Simulation summary

| formula | space group | case | functional | electron affinity (EA) [eV] |
|---|---|---|---|---|
| monoclinic Ca6S5(010) slab | C2/m | thickness t = 17.9 Å | LDA | 2.85 |